Relaxed structures from a DFT study of Sb on Al's site in InAl3P4 (P-43m)

They can include metastable forms and reference structures, such as a clean host or a free molecule. Learned potentials proposed many of the starting structures, and made any amorphous part.

A periodic cell (Al17In6P24Sb, charge +2), relaxed in r2SCAN:
48
Lattice="-5.5794 -5.5794 5.5794 -5.5794 5.5794 5.5794 -5.5794 0 -11.1589" pbc="T T T"
P -7.1 1.373 -6.946
Al -8.337 -2.733 -5.622
In -5.516 -0.047 -5.523
Al -8.404 2.847 -5.537
P -9.64 -4.208 -4.215
P -7.037 -1.467 -4.112
P -9.71 1.456 -4.122
Sb -11.16 -2.794 -2.79
Al -8.325 0.042 -2.827
Al -2.79 -0.013 -2.789
Al -11.16 2.799 -2.79
Al -5.58 2.783 -2.765
P -7.027 -4.119 -1.454
P -4.12 -1.457 -1.457
P -12.61 1.457 -1.457
P -9.644 -1.376 -1.372
P -7.034 1.452 -1.437
P -9.703 4.104 -1.45
Al -8.329 -2.839 0.046
In -5.569 -0.013 -0.009
Al -8.362 2.785 0.012
In -11.198 0.056 0.064
P -9.705 -4.118 1.48
P -12.611 -1.454 1.476
P -7.03 -1.446 1.451
P -9.688 1.461 1.47
P -4.135 1.461 1.453
P -7.041 4.123 1.457
Al -2.825 -0.03 2.727
Al -5.581 -2.795 2.765
Al -8.371 -0.012 2.789
Al -11.143 2.787 2.802
Al -5.598 2.786 2.778
Al -13.918 -0.03 2.854
P -7.036 -4.117 4.1
P -4.131 -1.453 4.105
P -9.711 -1.446 4.128
P -7.055 1.462 4.109
P -4.126 4.112 4.112
Al -8.413 -2.839 5.533
In -5.545 0.057 5.515
In -5.647 5.533 5.523
In -11.169 -0.011 5.587
Al -8.38 2.785 5.569
P -7.098 -1.375 6.951
P -9.707 1.452 7.019
P -7.039 4.105 7.031
Al -8.416 0.041 8.408

A periodic cell (Al17In6P24Sb), relaxed in r2SCAN with forces of up to 0.14 eV/Å left:
48
Lattice="-5.5794 -5.5794 5.5794 -5.5794 5.5794 5.5794 -5.5794 0 -11.1589" pbc="T T T"
P -9.715 -1.484 -6.987
P -7.107 1.351 -6.958
Al -8.285 -2.809 -5.608
In -5.524 -0.031 -5.565
Al -8.401 2.779 -5.587
P -9.443 -4.361 -4.27
P -7.011 -1.465 -4.118
P -9.704 1.429 -4.13
P -12.614 4.115 -4.109
Sb -11.128 -2.778 -2.935
Al -8.319 0.02 -2.798
Al -2.752 -0.022 -2.774
Al -5.546 2.74 -2.829
Al -11.129 2.785 -2.811
P -7.002 -4.14 -1.455
P -4.11 -1.458 -1.453
P -12.577 1.45 -1.504
P -7.003 1.459 -1.458
P -9.674 4.103 -1.47
P -9.557 -1.38 -1.336
Al -8.297 -2.819 0.039
In -11.175 0.007 0.012
In -5.581 -0.026 0
Al -8.355 2.777 -0.008
P -12.564 -1.547 1.42
P -9.71 1.472 1.447
P -7.021 4.117 1.44
P -9.647 -4.158 1.457
P -7.039 -1.429 1.497
P -4.128 1.429 1.454
Al -5.621 -2.755 2.834
Al -13.826 -0.097 2.801
Al -8.389 0.024 2.788
Al -2.829 -0.047 2.793
Al -11.143 2.786 2.8
Al -5.585 2.775 2.761
P -9.738 -1.455 4.065
P -7.054 1.486 4.104
P -4.135 4.096 4.089
P -7.04 -4.122 4.157
Al -8.457 -2.79 5.533
In -11.124 -0.007 5.591
In -5.618 0.021 5.553
Al -8.373 2.795 5.592
In -5.58 5.531 5.561
P -7.327 -1.253 6.875
P -9.769 1.535 7.05
Al -8.474 0.085 8.38

A periodic cell (Al17In6P24Sb, charge -2), relaxed in r2SCAN with forces of up to 0.12 eV/Å left:
48
Lattice="-5.5794 -5.5794 5.5794 -5.5794 5.5794 5.5794 -5.5794 0 -11.1589" pbc="T T T"
P -7.343 1.234 -6.889
Al -8.313 -2.77 -5.624
In -5.561 0.023 -5.625
Al -8.444 2.787 -5.585
P -9.47 -4.314 -4.323
P -7.005 -1.456 -4.122
P -9.743 1.475 -4.127
Al -8.267 0.133 -2.85
Al -5.575 -2.788 -2.778
Al -2.803 -0.009 -2.771
Al -11.159 2.785 -2.788
Sb -10.655 -3.18 -2.31
P -7.002 -4.145 -1.463
P -12.615 1.459 -1.503
P -6.955 1.539 -1.482
P -9.688 4.102 -1.474
P -4.137 -1.455 -1.434
P -9.364 -1.128 -1.27
Al -8.358 -2.816 -0.029
In -11.167 0.047 -0.013
In -5.632 -0.012 -0.002
In -0.05 -0.015 -0.013
Al -8.364 2.782 -0.017
P -12.562 -1.513 1.402
P -4.173 1.441 1.439
P -9.68 -4.142 1.454
P -7.036 -1.474 1.494
P -1.491 -1.454 1.478
P -9.7 1.483 1.466
P -7.038 4.126 1.461
Al -11.087 -2.769 2.752
Al -5.631 -2.812 2.835
Al -2.934 -0.069 2.793
Al -13.883 -0.044 2.778
Al -8.353 0.022 2.791
Al -5.59 2.779 2.793
P -9.683 -1.428 4.105
P -7.034 1.463 4.148
P -4.164 4.138 4.103
P -7.094 -4.125 4.157
P -4.203 -1.515 4.157
Al -8.395 -2.725 5.625
In -5.651 -0.059 5.646
In -11.143 -0.01 5.58
Al -8.388 2.788 5.594
P -9.751 1.486 7.045
P -7.103 -1.467 7.078
Al -8.405 -0.009 8.308

A periodic cell (Al17In6P24Sb, charge -1, atomic moments summing to 0.4 μB), relaxed in r2SCAN:
48
Lattice="-5.5794 -5.5794 5.5794 -5.5794 5.5794 5.5794 -5.5794 0 -11.1589" pbc="T T T"
P -7.351 1.24 -6.896
Al -8.323 -2.769 -5.634
In -5.598 -0.003 -5.591
Al -8.446 2.792 -5.569
In -11.2 -0.053 -5.514
P -9.519 -4.298 -4.336
P -12.612 -1.505 -4.052
P -7.03 -1.467 -4.107
P -9.739 1.478 -4.113
Al -5.579 -2.787 -2.772
Al -2.814 -0.004 -2.793
Al -8.271 0.133 -2.836
Al -11.163 2.799 -2.788
Sb -10.721 -3.183 -2.341
P -7.027 -4.137 -1.461
P -12.605 1.462 -1.494
P -6.965 1.543 -1.475
P -9.699 4.129 -1.471
P -4.137 -1.452 -1.444
P -9.426 -1.154 -1.307
Al -8.331 -2.771 -0.001
In -5.615 0.001 -0.012
In -11.163 0.061 0.008
Al -8.369 2.801 -0.012
P -9.691 -4.123 1.429
P -12.562 -1.499 1.41
P -4.164 1.448 1.437
P -7.009 -1.46 1.493
P -1.492 -1.455 1.468
P -9.692 1.487 1.476
P -7.042 4.126 1.464
Al -11.082 -2.759 2.769
Al -5.61 -2.836 2.82
Al -2.934 -0.072 2.778
Al -13.888 -0.046 2.761
Al -8.346 0.02 2.797
Al -5.588 2.774 2.794
P -7.095 -4.131 4.137
P -4.198 -1.516 4.145
P -9.668 -1.427 4.125
P -4.15 4.127 4.102
P -7.025 1.453 4.154
In -5.643 5.549 5.54
Al -8.367 -2.752 5.629
In -11.157 -0.011 5.579
Al -8.385 2.782 5.586
P -9.723 1.454 7.038
Al -8.37 -0.022 8.336

A periodic cell (Al17In6P24Sb, charge +1, atomic moments summing to 0.5 μB), relaxed in r2SCAN:
48
Lattice="-5.5794 -5.5794 5.5794 -5.5794 5.5794 5.5794 -5.5794 0 -11.1589" pbc="T T T"
P -7.158 1.327 -6.921
Al -8.325 -2.766 -5.611
In -5.54 -0.042 -5.534
Al -8.416 2.813 -5.546
P -9.58 -4.256 -4.239
P -7.033 -1.471 -4.104
P -9.716 1.451 -4.107
Sb -11.16 -2.79 -2.793
Al -8.313 0.046 -2.805
Al -2.79 -0.015 -2.789
Al -11.159 2.798 -2.79
P -4.125 -1.454 -1.451
P -12.606 1.454 -1.475
P -9.699 4.114 -1.458
P -7.027 -4.127 -1.449
P -7.015 1.477 -1.447
P -9.575 -1.339 -1.335
Al -8.314 -2.814 0.048
In -11.183 0.047 0.044
In -5.583 -0.009 -0.004
Al -8.365 2.791 0.003
P -12.598 -1.479 1.45
P -9.691 -4.127 1.463
P -7.025 -1.44 1.48
P -9.698 1.476 1.468
P -4.135 1.453 1.452
P -7.037 4.126 1.451
Al -11.143 -2.795 2.784
Al -5.597 -2.793 2.796
Al -13.895 -0.044 2.824
Al -8.371 0.012 2.789
Al -2.844 -0.044 2.757
Al -11.15 2.787 2.81
Al -5.591 2.788 2.77
P -7.05 -4.124 4.116
P -4.142 -1.479 4.131
P -9.715 -1.441 4.098
P -7.045 1.477 4.112
P -4.128 4.106 4.104
Al -8.428 -2.815 5.532
In -5.562 0.045 5.534
In -5.622 5.537 5.532
In -11.156 -0.01 5.583
Al -8.376 2.792 5.577
P -7.172 -1.338 6.915
P -9.727 1.478 7.027
P -7.04 4.115 7.038
Al -8.431 0.047 8.386

A periodic cell (Al17In6P24Sb), relaxed in r2SCAN with forces of up to 0.23 eV/Å left:
48
Lattice="-5.5794 -5.5794 5.5794 -5.5794 5.5794 5.5794 -5.5794 0 -11.1589" pbc="T T T"
P -7.008 -1.433 -9.673
Al -8.391 -0.032 -8.339
P -9.707 -1.465 -6.966
P -7.088 1.346 -6.906
Al -8.262 -2.795 -5.593
Al -8.374 2.799 -5.56
In -5.485 -0.029 -5.543
P -9.369 -4.369 -4.254
P -6.987 -1.449 -4.108
P -9.694 1.455 -4.119
Sb -11.147 -2.798 -2.935
Al -8.319 0.022 -2.803
Al -5.531 2.732 -2.804
Al -11.109 2.809 -2.793
Al -2.721 0.002 -2.749
P -15.262 -1.46 -1.469
P -12.558 1.474 -1.489
P -9.636 4.117 -1.457
P -6.972 -4.132 -1.436
P -9.594 -1.408 -1.385
P -4.089 -1.439 -1.447
P -7.002 1.449 -1.438
Al -8.3 -2.813 0.027
In -16.69 -0.024 0.002
In -11.16 0.007 0.003
In -5.555 -0.01 0.017
Al -8.333 2.788 0.014
P -12.52 -1.544 1.436
P -9.696 1.47 1.45
P -9.622 -4.146 1.477
P -7.045 -1.408 1.487
P -4.11 1.451 1.475
P -6.998 4.138 1.46
Al -5.622 -2.725 2.838
Al -13.774 -0.098 2.814
Al -8.383 0.031 2.804
Al -11.123 2.795 2.808
Al -5.565 2.801 2.785
P -9.733 -1.447 4.093
P -7.043 1.506 4.111
P -7.014 -4.092 4.192
Al -8.433 -2.748 5.567
In -11.099 0.018 5.617
In -5.603 0.057 5.565
Al -8.352 2.823 5.605
P -7.323 -1.173 6.889
P -9.758 1.573 7.067
Al -8.464 0.129 8.394

A periodic cell (Al17In6P24Sb, charge -2), relaxed in r2SCAN with forces of up to 0.13 eV/Å left:
48
Lattice="-5.5794 -5.5794 5.5794 -5.5794 5.5794 5.5794 -5.5794 0 -11.1589" pbc="T T T"
P -9.736 -1.518 -6.938
P -7.244 1.307 -6.906
In -5.565 -0.027 -5.603
In -11.123 -5.541 -5.478
Al -8.373 -2.839 -5.467
Al -8.466 2.771 -5.545
P -7.013 -1.435 -4.091
P -9.679 -4.137 -4.027
P -9.773 1.415 -4.049
Al -5.579 -2.784 -2.76
Al -2.788 -0.021 -2.781
Al -13.976 -0.014 -2.691
Al -8.309 0.036 -2.746
Al -11.199 2.802 -2.744
Sb -11.675 -2.229 -2.49
P -9.682 4.115 -1.473
P -6.995 -4.151 -1.432
P -4.125 -1.457 -1.424
P -12.628 1.488 -1.404
P -6.99 1.506 -1.448
P -9.39 -1.309 -1.226
In -11.164 -0.037 -0.012
In -5.617 -0.015 0.01
Al -8.372 2.791 0
Al -8.256 -2.811 0.072
P -9.681 -4.148 1.446
P -12.633 -1.502 1.43
P -7.034 4.132 1.442
P -1.48 -1.455 1.481
P -7.003 -1.442 1.55
P -4.165 1.428 1.472
P -9.721 1.491 1.466
Al -11.167 -2.796 2.718
Al -13.915 -0.007 2.75
Al -2.874 -0.087 2.821
Al -8.386 0.037 2.786
Al -5.614 2.802 2.789
Al -5.611 -2.786 2.876
P -9.762 -1.455 4.021
P -7.061 1.489 4.123
P -7.061 -4.165 4.157
P -4.204 4.117 4.159
Al -8.518 -2.847 5.468
In -11.099 -0.002 5.599
In -5.623 -0.005 5.579
Al -8.391 2.782 5.627
P -7.492 -1.211 6.705
P -9.744 1.493 7.111

A periodic cell (Al17In6P24Sb, charge -2), relaxed in r2SCAN with forces of up to 0.14 eV/Å left:
48
Lattice="-5.5794 -5.5794 5.5794 -5.5794 5.5794 5.5794 -5.5794 0 -11.1589" pbc="T T T"
Al -8.405 -0.059 -8.286
P -7.099 1.377 -7.071
P -9.679 -1.564 -6.978
Al -8.259 -2.853 -5.576
In -11.14 -0.064 -5.554
In -5.617 0.004 -5.648
Al -8.359 2.694 -5.643
In -11.153 5.521 -5.525
P -9.506 -4.28 -4.202
P -6.927 -1.521 -4.12
P -9.7 1.464 -4.14
P -12.632 4.089 -4.081
Sb -10.577 -2.234 -2.956
Al -8.39 -0.104 -2.896
Al -2.79 -0.064 -2.773
Al -11.123 2.77 -2.801
P -12.539 1.384 -1.496
P -7.003 1.454 -1.541
P -6.995 -4.176 -1.436
P -4.116 -1.472 -1.39
P -9.678 4.09 -1.447
P -9.151 -1.147 -0.977
In -11.119 -0.029 0.044
In -5.648 -0.01 0.002
Al -8.33 2.74 -0.029
Al -8.217 -2.883 0.163
P -12.58 -1.543 1.402
P -7.019 4.093 1.446
P -9.682 -4.204 1.455
P -4.147 1.388 1.473
P -9.666 1.462 1.492
P -6.935 -1.502 1.597
Al -11.118 -2.813 2.75
Al -13.867 -0.107 2.794
Al -8.329 -0.003 2.814
Al -11.099 2.765 2.839
Al -5.567 2.76 2.785
Al -5.555 -2.86 2.901
P -9.699 -1.478 4.07
P -7.001 1.453 4.14
P -4.124 4.095 4.121
P -7.055 -4.203 4.172
Al -8.445 -2.85 5.559
In -11.11 -0.048 5.587
Al -8.351 2.751 5.61
P -7.252 -1.397 6.879
P -9.718 1.45 7.064
Al -8.39 -0.028 8.353

A periodic cell (Al17In6P24Sb, charge -1, atomic moments summing to 0.4 μB), relaxed in r2SCAN with forces of up to 0.22 eV/Å left:
48
Lattice="-5.5794 -5.5794 5.5794 -5.5794 5.5794 5.5794 -5.5794 0 -11.1589" pbc="T T T"
P -7.029 -1.446 -9.691
P -9.74 -1.522 -6.991
P -7.257 1.237 -6.814
Al -8.278 -2.803 -5.587
In -11.141 0.036 -5.585
In -5.515 -0.041 -5.552
Al -8.42 2.791 -5.532
P -9.38 -4.344 -4.266
P -6.993 -1.459 -4.097
P -9.712 1.455 -4.079
Sb -11.481 -3.072 -3.077
Al -8.322 0.012 -2.761
Al -2.758 -0.006 -2.786
Al -11.149 2.795 -2.79
P -4.107 -1.455 -1.459
P -9.594 -1.424 -1.46
P -12.57 1.463 -1.479
P -6.977 1.48 -1.467
P -9.657 4.117 -1.477
P -6.993 -4.136 -1.444
In -11.105 -0.028 -0.051
Al -8.331 -2.755 -0.025
In -16.703 -0.002 0.016
In -5.565 -0.002 -0.001
Al -8.34 2.787 -0.013
P -9.636 -4.136 1.433
P -12.527 -1.522 1.411
P -9.694 1.466 1.436
P -7.011 4.129 1.443
P -7.034 -1.429 1.468
P -4.113 1.446 1.463
Al -11.104 -2.817 2.744
Al -5.638 -2.772 2.823
Al -13.802 -0.079 2.782
Al -2.851 -0.063 2.815
Al -8.366 0.026 2.781
Al -11.138 2.776 2.796
Al -5.572 2.788 2.772
P -9.711 -1.45 4.07
P -7.027 1.484 4.113
P -4.127 4.106 4.103
P -7.04 -4.131 4.163
Al -8.41 -2.768 5.561
In -11.118 -0.004 5.578
Al -8.36 2.799 5.592
P -7.316 -1.176 6.868
P -9.766 1.535 7.05
Al -8.46 0.11 8.395

A periodic cell (Al35In12P48Sb, charge +2), relaxed in r2SCAN:
96
Lattice="5.5794 11.1589 5.5794 5.5794 5.5794 -11.1589 -5.5794 11.1589 -5.5794" pbc="T T T"
Al 2.835 16.698 -13.892
P 1.457 15.274 -12.607
In -0.014 11.173 -11.158
Al 2.804 13.955 -11.143
In 0.062 16.698 -11.094
Al 2.837 19.489 -11.105
P 4.065 9.803 -9.799
P 1.45 12.63 -9.706
P -1.464 15.283 -9.705
P 4.127 15.298 -9.701
P 1.464 18.207 -9.676
P 4.134 20.886 -9.703
Al -0.009 8.383 -8.369
Sb 5.58 8.383 -8.37
Al 0 13.961 -8.36
Al 5.581 13.974 -8.366
Al 2.799 16.736 -8.351
Al 5.58 19.527 -8.371
Al 2.787 22.318 -8.358
Al 5.582 25.101 -8.372
Al 2.746 11.212 -8.323
P 4.063 6.967 -6.957
P 1.451 9.717 -7.03
P -1.462 12.619 -7.043
P 4.113 12.646 -7.039
P 1.451 15.29 -7.03
P 7.034 15.298 -7.035
P 4.116 18.214 -7.037
P 1.453 20.872 -7.028
P 7.026 20.884 -7.037
P 4.119 23.787 -7.044
P 7.091 9.8 -6.94
In -0.014 5.602 -5.585
Al -2.791 8.371 -5.58
In 0.003 11.19 -5.57
Al -2.745 14.01 -5.623
Al 2.784 13.975 -5.566
Al 8.356 13.951 -5.591
In 5.565 16.748 -5.59
In 0.009 16.764 -5.588
Al 2.785 19.538 -5.576
Al 8.322 19.489 -5.629
Al 2.749 8.431 -5.528
In 5.516 11.246 -5.511
P -4.062 12.543 -4.201
P 1.455 7.042 -4.12
P -1.455 9.719 -4.138
P 4.126 9.716 -4.106
P 1.464 12.629 -4.118
P 7.047 12.637 -4.102
P -1.446 15.295 -4.126
P 4.13 15.297 -4.122
P 9.704 15.275 -4.132
P 1.462 18.2 -4.121
P 7.031 18.206 -4.122
P 4.125 20.871 -4.126
Al 2.802 5.595 -2.794
Al 0.005 8.393 -2.792
Al 5.581 8.381 -2.768
Al 2.784 11.176 -2.774
Al 0.014 13.961 -2.788
Al 5.574 13.967 -2.78
Al 2.791 16.743 -2.79
Al 8.327 16.699 -2.845
Al -2.742 16.79 -2.833
Al 0.006 19.536 -2.806
Al 2.786 22.321 -2.8
P 1.456 4.138 -1.469
P -1.47 7.061 -1.478
P 4.114 7.051 -1.456
P 1.453 9.716 -1.453
P -1.453 12.629 -1.458
P 4.123 12.629 -1.458
P 1.459 15.29 -1.457
P -1.451 18.212 -1.455
P 4.117 18.213 -1.466
P 1.463 20.865 -1.46
P 7.034 15.302 -1.444
In 0.061 5.668 -0.065
Al 2.799 8.394 -0.002
In 0.011 11.169 0.01
In 5.579 11.177 0
Al 8.366 13.949 -0.006
Al 2.793 13.958 -0.003
In 0.015 16.751 -0.008
P 4.127 15.294 1.449
P 1.464 7.063 1.464
P 4.131 9.716 1.452
P 1.461 12.63 1.455
P 7.042 12.628 1.458
P 1.462 18.204 1.459
Al 2.781 11.157 2.772
Al 5.582 13.962 2.769
Al 2.792 16.739 2.779
P 4.114 12.633 4.095
In 5.518 11.119 5.511

A periodic cell (Al35In12P48Sb), relaxed in r2SCAN:
96
Lattice="5.5794 11.1589 5.5794 5.5794 5.5794 -11.1589 -5.5794 11.1589 -5.5794" pbc="T T T"
Al 0.008 13.962 -13.955
P 4.098 12.613 -12.609
P 1.46 15.312 -12.63
In 0.005 11.167 -11.17
Al 2.791 13.963 -11.169
In -0.014 16.718 -11.134
Al 2.82 19.52 -11.147
P 4.02 9.83 -9.795
P 1.465 12.632 -9.73
P -1.457 15.259 -9.691
P 4.131 15.289 -9.713
P 1.456 18.199 -9.713
P 4.139 20.867 -9.703
Sb 5.568 8.235 -8.385
Al 0.009 8.369 -8.372
Al 2.75 11.196 -8.354
Al 0.03 13.949 -8.406
Al 5.584 13.959 -8.373
Al 2.793 16.736 -8.381
Al 5.583 19.522 -8.376
Al 2.793 22.316 -8.372
P -1.395 12.609 -7.113
P 1.464 15.283 -7.051
P 4.122 18.193 -7.05
P 7.024 20.861 -7.051
P 1.449 9.71 -7.029
P 7.134 9.815 -6.966
P 4.118 12.632 -7.046
P 7.041 15.285 -7.032
P 1.458 20.862 -7.04
P 4.128 23.782 -7.049
P 3.841 6.882 -6.81
Al -2.676 13.959 -5.672
In 0.007 5.583 -5.574
In -0.014 11.168 -5.583
In 5.557 11.19 -5.564
Al 2.785 13.954 -5.582
Al 8.382 13.961 -5.574
In 0.021 16.748 -5.596
In 5.578 16.744 -5.583
Al 2.8 19.526 -5.591
Al 8.347 19.52 -5.606
Al 2.792 25.093 -5.578
Al 2.687 8.382 -5.487
P -3.825 12.456 -4.359
P 1.412 7.018 -4.056
P -1.405 9.65 -4.136
P 4.117 9.708 -4.121
P 1.457 12.614 -4.128
P 7.043 12.623 -4.117
P -1.432 15.294 -4.14
P 4.129 15.274 -4.131
P 9.716 15.313 -4.123
P 1.48 18.187 -4.137
P 7.044 18.19 -4.122
P 4.142 20.855 -4.143
Al 0.011 2.788 -2.793
Al 2.801 5.571 -2.791
Al -0.013 8.345 -2.752
Al 5.58 8.372 -2.794
Al -2.707 11.107 -2.817
Al 2.776 11.15 -2.785
Al 5.556 13.921 -2.787
Al 0.01 13.953 -2.797
Al 2.8 16.726 -2.795
Al 8.295 16.678 -2.768
Al -2.74 16.774 -2.811
Al 0.028 19.521 -2.812
Al 2.811 22.305 -2.808
P 1.472 4.12 -1.461
P 4.126 7.041 -1.463
P -1.448 12.617 -1.469
P 4.101 12.601 -1.456
P 1.462 15.282 -1.454
P -1.431 18.222 -1.459
P 4.134 18.185 -1.47
P 1.487 20.829 -1.49
P 1.451 9.698 -1.449
P 6.988 15.228 -1.441
In 0.038 5.612 -0.029
Al 2.802 8.379 -0.002
In 0.01 11.17 0
In 5.584 11.164 -0.006
Al 2.791 13.947 0.005
In 0.01 16.747 -0.004
Al 2.807 19.511 -0.008
In 0.042 22.29 -0.045
P 1.472 7.05 1.458
P 4.14 9.703 1.453
P 1.469 12.612 1.465
P 7.042 12.605 1.458
P 4.13 15.278 1.455
P 1.466 18.199 1.458
Al 2.804 11.151 2.793
Al 2.793 16.728 2.783
P 4.137 12.615 4.126

A periodic cell (Al35In12P48Sb, charge -2), relaxed in r2SCAN:
96
Lattice="5.5794 11.1589 5.5794 5.5794 5.5794 -11.1589 -5.5794 11.1589 -5.5794" pbc="T T T"
P 4.1 12.595 -12.596
P 1.443 15.271 -12.618
Al 2.775 13.939 -11.172
In -0.017 16.772 -11.198
Al 2.782 19.478 -11.197
In 5.54 22.306 -11.156
Al 2.769 8.43 -11.129
In 5.486 11.089 -11.092
P 4.043 9.67 -9.67
P 1.433 12.642 -9.72
P -1.467 15.274 -9.705
P 4.123 15.291 -9.729
P 1.445 18.185 -9.692
P 7.037 18.19 -9.692
P 4.119 20.826 -9.687
P 7.017 23.768 -9.709
Al 2.754 11.127 -8.444
Al -2.78 11.169 -8.379
Al 5.571 13.943 -8.392
Al -0.002 13.962 -8.405
Al 2.783 16.737 -8.383
Al 5.575 19.528 -8.37
Al 2.782 22.304 -8.385
Al 8.354 22.314 -8.369
Al 5.571 25.109 -8.371
Sb 6.097 7.973 -7.898
P -1.418 12.623 -7.089
P 4.091 12.608 -7.086
P 1.46 15.277 -7.057
P 4.116 18.189 -7.054
P 7.015 20.854 -7.058
P 4.105 23.774 -7.051
P 1.421 9.714 -7.038
P 7.02 15.28 -7.045
P 9.668 18.214 -7.032
P 1.436 20.862 -7.045
P 3.784 6.84 -6.87
P 7.37 10.01 -6.859
Al -2.726 13.987 -5.673
Al 2.682 8.35 -5.553
In -0.049 11.142 -5.582
In 5.56 11.192 -5.614
Al 2.776 13.926 -5.61
Al 8.37 13.962 -5.584
In 0.022 16.75 -5.609
In 5.558 16.734 -5.585
In 11.141 16.763 -5.593
Al 2.796 19.535 -5.601
In 5.583 22.328 -5.599
P -3.85 12.467 -4.34
P 4.122 9.687 -4.171
P 1.445 12.596 -4.152
P -1.431 15.302 -4.15
P 1.408 7.017 -4.072
P -1.441 9.647 -4.108
P 7.024 12.626 -4.124
P 4.101 15.26 -4.141
P 9.691 15.303 -4.12
P 1.472 18.204 -4.144
P 7.004 18.186 -4.139
P 4.123 20.867 -4.141
Al 2.778 5.561 -2.794
Al -0.03 8.322 -2.758
Al 5.572 8.36 -2.807
Al -2.762 11.14 -2.774
Al 2.77 11.124 -2.826
Al 0.013 13.94 -2.809
Al 5.53 13.905 -2.793
Al 2.779 16.727 -2.801
Al 8.247 16.673 -2.782
Al -2.693 16.859 -2.847
Al 5.573 19.525 -2.796
Al 0.056 19.573 -2.806
P 1.423 4.145 -1.451
P 4.117 7.037 -1.47
P 1.45 9.681 -1.475
P -1.412 12.606 -1.473
P 4.07 12.585 -1.472
P 1.439 15.286 -1.458
P 4.108 18.188 -1.473
P -1.389 18.279 -1.47
P 1.477 20.884 -1.454
P 6.945 15.211 -1.447
Al 2.779 8.365 -0.016
In 0.028 11.16 -0.014
In 5.57 11.172 -0.013
Al 2.77 13.943 -0.003
Al 8.358 13.947 0
In 5.569 16.742 0.001
Al 2.787 19.516 0.003
P 1.437 7.04 1.417
P 4.13 9.702 1.44
P 7.023 12.615 1.456
P 4.108 15.275 1.45
Al 2.795 11.152 2.79
Al 5.567 13.947 2.798

A periodic cell (Al35In12P48Sb, charge -1, atomic moments summing to 0.4 μB), relaxed in r2SCAN:
96
Lattice="5.5794 11.1589 5.5794 5.5794 5.5794 -11.1589 -5.5794 11.1589 -5.5794" pbc="T T T"
P 4.101 12.588 -12.586
P 1.436 15.297 -12.622
Al 2.772 13.948 -11.175
In -0.055 16.739 -11.165
Al 2.825 19.542 -11.15
In 5.568 22.324 -11.161
Al 2.797 8.391 -11.115
In 5.524 11.098 -11.097
P 1.463 12.614 -9.72
P -1.473 15.253 -9.686
P 4.115 15.292 -9.728
P 1.44 18.205 -9.732
P 7.031 18.188 -9.703
P 4.153 20.862 -9.67
P 7.029 23.771 -9.695
P 4.121 9.636 -9.639
Al 2.788 11.115 -8.412
Al -2.781 11.16 -8.38
Al 0.023 13.94 -8.403
Al 5.57 13.95 -8.39
Al 2.776 16.748 -8.401
Al 5.597 19.527 -8.354
Al 2.784 22.316 -8.371
Al 8.361 22.305 -8.362
Al 5.571 25.115 -8.373
Sb 6.005 7.97 -7.966
P -1.411 12.613 -7.094
P 4.096 12.617 -7.074
P 1.46 15.287 -7.064
P 4.11 18.194 -7.062
P 1.424 9.708 -7.043
P 7.019 15.28 -7.045
P 9.672 18.202 -7.041
P 7.039 20.85 -7.025
P 1.44 20.861 -7.05
P 4.115 23.778 -7.044
P 3.774 6.845 -6.866
P 7.289 9.967 -6.9
Al -2.719 13.985 -5.687
In -0.03 11.149 -5.583
In 5.551 11.205 -5.588
Al 2.774 13.941 -5.605
Al 8.367 13.96 -5.586
In 5.554 16.735 -5.597
In 0.014 16.751 -5.61
Al 2.792 19.532 -5.602
In 5.581 22.323 -5.591
Al 2.669 8.358 -5.537
P -3.881 12.471 -4.368
P 4.112 9.692 -4.164
P -1.444 15.302 -4.153
P 1.402 7.016 -4.064
P -1.431 9.65 -4.118
P 1.447 12.606 -4.144
P 7.031 12.628 -4.118
P 4.109 15.265 -4.141
P 9.686 15.3 -4.121
P 1.47 18.196 -4.147
P 7.002 18.18 -4.138
P 4.12 20.86 -4.142
Al 2.776 5.564 -2.788
Al 5.569 8.367 -2.812
Al -2.754 11.127 -2.804
Al 2.768 11.131 -2.817
Al 5.532 13.908 -2.791
Al 0 13.95 -2.814
Al 2.78 16.724 -2.804
Al 8.238 16.663 -2.786
Al -2.703 16.849 -2.84
Al 5.568 19.52 -2.796
Al 0.048 19.557 -2.813
Al -0.03 8.327 -2.744
P 1.425 4.136 -1.46
P 4.115 7.042 -1.475
P 1.44 9.698 -1.464
P -1.454 12.627 -1.478
P 4.073 12.589 -1.469
P 1.439 15.283 -1.463
P 4.109 18.181 -1.471
P -1.398 18.267 -1.466
P 1.479 20.863 -1.464
P 6.951 15.207 -1.438
Al 2.782 8.374 -0.016
In -0.005 11.171 -0.016
In 5.567 11.165 -0.016
Al 2.771 13.945 -0.004
Al 8.354 13.934 0.006
In 5.567 16.737 0.004
Al 2.79 19.51 0.002
P 1.444 7.048 1.426
P 4.13 9.702 1.441
P 7.02 12.603 1.457
P 4.107 15.271 1.451
Al 2.786 11.148 2.782
Al 5.567 13.94 2.79
In 5.554 11.15 5.538
